Computed values

Crystal; Case; Theory; Remark; Isotropic ⁶⁷Zn hyperfine coupling [MHz]; Principal ⁶⁷Zn hyperfine value (smallest in size) [MHz]; Principal ⁶⁷Zn hyperfine value (middle in size) [MHz]; Principal ⁶⁷Zn hyperfine value (largest in size) [MHz]
amorphous In-Ga-Zn oxide (In:Ga:Zn = 1:3:6); "Zn atom (neighbours O at 1.95, 1.96 and 2.20 Å; H at 1.56 Å; nearest metal Zn at 2.73 Å; 1.56 Å from the defect) at an O vacancy holding one H (charge 0; as H on metal; the missing O was bonded to 1 Ga and 3 Zn; nearest metals Zn at 1.5 Å, Zn at 1.9 Å, Zn at 2.3 Å, Ga at 2.5 Å and In at 3.6 Å)"; LAK on r2SCAN geometries; "not checked against measurements; a learned potential made the glass; it may ionize in a larger cell; the isotropic part lacks core polarization; this form is never the stable one in HSE06"; 73.3; 71.0; 71.1; 77.8